Computed values

[GW (G0W0 from r²SCAN)] triclinic BaVF6 (P-1): CBM splitting between the two spin channels = 0.70 eV
[GW (G0W0 from r²SCAN)] rhombohedral CoPtF6 (R-3): CBM splitting between the two spin channels = 0.07 eV
[GW (G0W0 from r²SCAN)] CaNi2F6 (P-31m): CBM splitting between the two spin channels = 0.03 eV, quasiparticle weight at the conduction band minimum = 0.76
[GW (G0W0 from r²SCAN)] GaCr(BO3)2 (R-3): CBM splitting between the two spin channels = 0.33 eV